Calculated properties

According to PBEsol, Mg2PCl (R3m) (remark: doubtful: it includes the strain energy of another functional's geometry) has an energy of formation of -0.84 eV/atom. At the PBE level, the zirconium molybdenum oxide ZrMoO2 (P-6) shows an energy of formation of -1.62 eV/atom.